Computed values

[r2SCAN] Na₃H₂Cl [P3̄m1]: average QTAIM atomic volume of Na = 9.9 Å³, average QTAIM atomic volume of H = 20.3 Å³, average QTAIM atomic volume of Cl = 31.6 Å³